formula & space group & method & density [g/cm³] & mean distance to the nearest neighbour [Å] & lattice constant a [Å] & lattice constant c [Å] & mean distance from the Si site to its 6 nearest neighbours [Å] & measured \\
\hline
Fe$_{3}$SiU$_{2}$ & #194 & GGA-PBEsol & 13.67 & 2.467 & 5.074 & 7.320 & 2.351 & a = 5.145, c = 7.717 Å (MgZn2 type) \\